We ran HSE06 ΔSCF on r2SCAN+rVV10 geometries on an N atom (bonded to 2 C and Ta; one of 3 alike) of intact adsorbed Ta(NMe2)5 on bare m-ZrO2(-111) surface (at a coverage of 0.75/nm²) (remark: its lab check passed, but had no case like this; partly dissociated, with a bond stretched by over 18%) and found that its N 1s core ionization energy (relative to the vacuum level of the surface with no adsorbate, calibrated using one experimental peak) is 403.15 eV.

When an N atom (in a molecule with no bond to the surface; bonded to H and 2 C; accepting an H bond from O, donating an H bond to O) of intact adsorbed HNMe2 on Si(100)-(2×1):H,OH with one of each on every dimer and all OH along the same edge of the row (at a coverage of 0.85/nm²) is calculated with HSE06 ΔSCF on r2SCAN+rVV10 geometries (remark: the surface is metastable, as it has a lower form), the N 1s core ionization energy (relative to the vacuum level of the surface with no adsorbate, calibrated using one experimental peak) is 404.25 eV.

When a surface N atom (bonded to 5 Ti, and to B of the adsorbate; level with the adsorbate-free surface's top heavy atom) beside the adsorbed product of the step BCl3 → BCl2* + Cl* on bare TiN(100) (coverage 0.86 per nm²) is calculated with RPBE ΔSCF on r2SCAN+rVV10 geometries (remark: its lab check passed, but had no case like this; the product may have lower forms), the N 1s BE (vs. EF, one-point calibration to experiment) is 397.51 eV and the EB(N 1s) − EB(substrate N 1s) is 0.29 eV.

When an N atom (bonded to 2 C and W; accepting an H bond from O) of intact adsorbed W(NtBu)2(NMe2)2 on a-Al2O3 with OH coverage of 7.2 nm⁻² (at a coverage of 0.45/nm²) is calculated with r2SCAN ΔSCF on r2SCAN+rVV10 geometries (remark: its lab check passed, but had no case like this; one small patch, and a learned potential made the glass; the surface is metastable, as it has a lower form; at best metastable, as a reacted form is lower), the N 1s core ionization energy (relative to the vacuum level of the surface with no adsorbate, calibrated using one experimental peak) is 402.80 eV.

We ran PBEsol ΔSCF on r2SCAN+rVV10 geometries on an N atom (in C8H25HfN4; bonded to H, 2 C and Hf) of reacted Hf(NMe2)4 (turned into C8H25HfN4 (with H from the slab, on O)) on Si0.5Ge0.5(100) surface with OH bound to the Si atom and H to the Ge atom of each dimer, on alternating sides of the row (at a coverage of 0.82/nm²) (remark: its lab check passed, but had no case like this; one random arrangement of the alloy; other products may be lower) and found that its N 1s core ionization energy (relative to the vacuum level of the surface with no adsorbate, calibrated using one experimental peak) is 404.23 eV.

We ran PBEsol ΔSCF on r2SCAN+rVV10 geometries on a surface N atom (bonded to 2 Si, and to C of the adsorbate; 0.2 Å below the adsorbate-free surface's top heavy atom; one of 3 alike) beside intact adsorbed W(CO)6 on adsorbate-free β-Si3N4(0001) (at a coverage of 0.67/nm²) (remark: its lab check passed, but had no case like this; the surface is metastable, as it has a lower form) and found that its N 1s core ionization energy (relative to the vacuum level of the surface with no adsorbate, calibrated using one experimental peak) is 403.61 eV and its EB(N 1s) − EB(substrate N 1s) is 0.79 eV.

When a surface N atom (bonded to 3 Al, and to B of the adsorbate; 0.1 Å above the adsorbate-free surface's top heavy atom) beside reacted BF3 (split into BF2 (on Al and N) and F (on Al)) on clean AlN(10-10) surface (at a coverage of 1.08/nm²) is calculated with HSE06 ΔSCF on r2SCAN+rVV10 geometries (remark: its lab check passed, but had no case like this; other products may be lower), the N 1s core ionization energy (relative to the vacuum level of the surface with no adsorbate, calibrated using one experimental peak) is 402.87 eV and the EB(N 1s) − EB(substrate N 1s) is 1.74 eV.

We ran r2SCAN ΔSCF on r2SCAN+rVV10 geometries on an N atom (in C6H17N3Zr; bonded to 2 C and Zr; accepting an H bond from O) of the adsorbed product of the step O-Zr(NMe2)3* + O → O-Zr(NMe2)2(NMeCH2)* + OH (earlier: Zr(NMe2)4 binds at O-H and loses NMe2 as HNMe2) on hydroxylated α-cristobalite SiO2(101) (single silanols, 4.9 OH/nm²) (at a coverage of 0.61/nm²) (remark: its lab check passed, but had no case like this; the product may have lower forms) and found that its N 1s core ionization energy (relative to the vacuum level of the surface with no adsorbate, calibrated using one experimental peak) is 403.62 eV.

When a surface N atom (bonded to 2 Ta, and to P of the adsorbate; 0.9 Å above the adsorbate-free surface's top heavy atom) beside reacted PCl3 (split into P (on N and Ta) and 3 × Cl (on Ta)) on clean, distorted cubic TaN(100) surface (at a coverage of 0.65/nm²) is calculated with RPBE ΔSCF on r2SCAN+rVV10 geometries (remark: its lab check passed, but had no case like this; the thin slab distorts; the surface is metastable, as it has a lower form; the slab is probably too thin, so it may be 0.4 eV off; other products may be lower), the N 1s BE (vs. EF, one-point calibration to experiment) is 396.89 eV and the EB(N 1s) − EB(substrate N 1s) is -1.56 eV.

We ran RPBE ΔSCF on r2SCAN+rVV10 geometries on an N atom (bonded to 2 C and Si, and to Al of the surface) of intact adsorbed SiH3(NMe2) on bare Al(111) (coverage 0.91 per nm²) (remark: its lab check passed, but had no case like this) and found that its N 1s BE (vs. EF, one-point calibration to experiment) is 400.18 eV.

We ran HSE06 ΔSCF on r2SCAN+rVV10 geometries on an N atom (bonded to 2 H and N, and to Ga of the surface) of intact adsorbed N2H4 on clean GaAs(110) surface (at a coverage of 0.74/nm²) (remark: its lab check passed, but had no case like this) and found that its N 1s core ionization energy (relative to the vacuum level of the surface with no adsorbate, calibrated using one experimental peak) is 405.82 eV.

When an N atom (bonded to 2 C and Sn; one of 2 alike) of intact adsorbed Sn(NMe2)4 on bare NiSi(010), in the setting Pnma, whose b is the shortest axis (coverage 0.44 per nm²) is calculated with r2SCAN ΔSCF on r2SCAN+rVV10 geometries (remark: its lab check passed, but had no case like this; the thin slab distorts; the surface is metastable, as it has a lower form; at best metastable, as a reacted form is lower), the N 1s BE (vs. EF, one-point calibration to experiment) is 397.14 eV.

When an N atom (bonded to 2 C and Hf; one of 2 alike) of intact adsorbed Hf(NMe2)4 on surface-hydroxylated m-HfO2(001) (7.6 OH_br/nm²) (at a coverage of 0.95/nm²) is calculated with PBEsol ΔSCF on r2SCAN+rVV10 geometries (remark: its lab check passed, but had no case like this; at best metastable, as a reacted form is lower), the N 1s core ionization energy (relative to the vacuum level of the surface with no adsorbate, calibrated using one experimental peak) is 402.82 eV.

We ran r2SCAN ΔSCF on r2SCAN+rVV10 geometries on an N atom (in H3N2; bonded to 2 H and N, and to Ag of the surface) of the adsorbed product of the step N2H4 → NHNH2* + H* (N2H4 dissociates at a bond to H) on bare Ag(111) (coverage 0.87 per nm²) (remark: the product may have lower forms) and found that its N 1s BE (vs. EF, one-point calibration to experiment) is 399.88 eV.

When an N atom (in C11H24N3Zr; bonded to 2 C and Zr; N-C 1.44 to 1.45 Å, N-Zr 2.11 Å) of reacted ZrCp(NMe2)3 (turned into C11H24N3Zr (with H from the slab, on O)) on hydroxyl-covered anatase TiO2(001) with a terminal OH density of 4.7 × 10¹⁴ cm⁻² (at a coverage of 0.78/nm²) is calculated with PBEsol ΔSCF on r2SCAN+rVV10 geometries (remark: its lab check passed, but had no case like this; the real surface's full reconstruction is left out; other products may be lower), the N 1s core ionization energy (relative to the vacuum level of the surface with no adsorbate, calibrated using one experimental peak) is 402.62 eV.

We ran RPBE ΔSCF on r2SCAN+rVV10 geometries on an N atom (in C6H14N; bonded to 2 C, and to 2 W of the surface) of the adsorbed product of the step SiH3(NiPr2) → SiH3* + NiPr2* on W(110)-(2×1) with 0.5 ML of O in threefold hollow sites (at a coverage of 0.88/nm²) (remark: its lab check passed, but had no case like this; the product may have lower forms) and found that its N 1s BE (vs. EF, one-point calibration to experiment) is 398.01 eV.